## gas-phase dissociation InEt → In + C2H5
CCSD(T)//ωB97X-D3(BJ) results
remark: not checked against measurements
dissociation energy at 0 K: 1.96 eV

## amorphous Ga-Zn oxide (Ga:Zn = 1:5), O atom (bonded to 1 Ga and 2 Zn; 2.96 Å from the defect) at an O vacancy (charge 0; the missing O was bonded to 4 Zn; nearest metals Zn at 1.4 Å, Zn at 1.9 Å, Zn at 1.9 Å, Ga at 3.3 Å and Zn at 3.5 Å)
r²SCAN results
remark: not checked against measurements; a learned potential made the glass; with the core hole its sign may differ
O 1s BE shift (initial state only) vs. mean O BE of the defect-free film: -0.28 eV
initial-state O 1s core-level shift (CLS) from the same atom's binding energy in the pristine structure: -0.15 eV

## OH-terminated amorphous InGaZnO4 (6.9 OH nm⁻²), surface O atom (bonded to H and 2 Zn, and to Ga of the adsorbate; donating an H bond to Cl; 0.8 Å below the adsorbate-free surface's top heavy atom) beside reacted GaCl3 (split into Cl2Ga (on O) and Cl (on Zn)), adsorbed at an areal density of 0.86/nm²
r2SCAN on r2SCAN+rVV10 geometries results
remark: one small patch, and a learned potential made the glass; the surface is metastable, as it has a lower form; other products may be lower
ground-state Bader charge of O: -1.32 e
QTAIM charge of O in the presence of the core hole, including the hole's charge: -0.85 e

## Ru(PF3)(a) → Ru(a) + PF3(a) on the (0001) face of ruthenium
rev-vdW-DF2 results
remark: this method missed its lab check; a bond is so stretched that an adsorbate may be little more than its pieces; a ligand is bound by another atom than usual
activation energy from the adsorbed reactant: 0.44 eV